formula; symmetry; system; functional; remark; result
Mn2Ga3; Cmmm; -; DFT-r2SCAN; -; "mass density 7.20 g/cm^3; E_hull (compound itself excluded from the hull) 36 meV/atom; cohesive energy 3.16 eV per atom; DOS at the Fermi level 0.38 per eV per atom"
Sc2Ge (1 0 1); Pnma; -; DFT-r2SCAN; on (101), next to Sc; "energy barrier for NH3 dissociation from the molecularly adsorbed state (r²SCAN) 0.61 eV; energy of the NH3 dissociation transition state with the r2SCAN functional -0.562 eV; dissociative chemisorption energy of NH3 with fragments on neighbouring sites at the r²SCAN level -3.07 eV"
ZrTa3N6; P2_1/m; -; DFT-r2SCAN; -; formation energy -1.38 eV per atom
ordered CdTe0.25Se0.75; P-43m; -; DFT-HSE06; -; theoretical direct band gap 1.40 eV
Fe5Ni7; P4/mmm; (113) surface, slab: large; BEEF-vdW, on RPBE's structures; -; "H adsorption energy (BEEF-vdW) -0.41 eV; S adsorption energy (BEEF-vdW) -1.98 eV; BEEF-vdW adsorption energy difference (H minus S) 1.57 eV"
AuSb7Te16F48; P1; -; DFT-HSE06; -; theoretical electronic band gap 0.61 eV
K2Se2O7; C2/c; (010) surface; r²SCAN+rVV10; -; γ_surf 0.31 J/m^2
V8C7; P4332; dilute Ga solute; DFT-r2SCAN; -; "solution energy of Ga on the V site 2.94 eV; solution energy of Ga on the V site at saturation 2.94 eV; misfit volume of substitutional gallium on the vanadium sublattice 1.5 Å³"
ZnNi2O3(O2); C2/m; (20-1) surface; DFT-r2SCAN; -; "*OH adsorption energy ΔE from r2SCAN 1.25 eV; *OOH adsorption energy ΔE from r2SCAN 5.22 eV; adsorption energy of OH relative to that of OOH at the r²SCAN level -3.962 eV"
K3Ca2F7; I4/mmm; -; r²SCAN+rVV10; -; net magnetization 0.00 μB/atom
B2 YAu (2 2 1); Pm-3m; -; DFT-r2SCAN; -; γ_surf 1.15 J/m^2
Sc2N; P-3m1; -; DFT-r2SCAN; -; "shear elastic modulus 52 GPa; Young's modulus E 134 GPa"